Simulation summary

Ba5Ta4O15 in P-3m1, +0.8% strain applied along the [1-100] axis by HSE06 hybrid DFT → calculated band gap 4.63 eV; vs measured: unstrained Ba5Ta4O15 (layered perovskite type, P-3m1): band gap = 3.9 eV (powder)
BaCaBiF in P4/nmm by r2SCAN meta-GGA → lowest optical phonon at the zone centre (negative if imaginary) 40.63 cm⁻¹
GaBiS3 in P21/m by DFT (PBEsol) → transverse speed of sound in a polycrystal 1.844 km/s, elastic Debye temperature 214.7 K
Ru3Pd3Ge2Si in P-6 by PET-OMAD-S (machine-learned potential) (remark: without LO-TO splitting) → top optical phonon 354 cm-1